| Compound | Space group | Case | Theory | Remark | Minimum interatomic distance r_min for H-H pairs [Å] | Shortest H–Sc distance [Å] | Shortest H–Al distance [Å] | Minimum interatomic distance r_min for Sc-Sc pairs [Å] | Shortest Sc–Al distance [Å] | Minimum interatomic distance r_min for Al-Al pairs [Å] |
|---|---|---|---|---|---|---|---|---|---|---|
| Al3Sc | No. 221 | randomly located hydrogen interstitial defects (H_i), c = 2.9/100 per lattice site, initialized at the position found in a DFT site search | DFT-PBEsol | the interstitials may not be on their most stable site | 2.47 | 2.03 | 1.84 | 3.95 | 2.75 | 2.77 |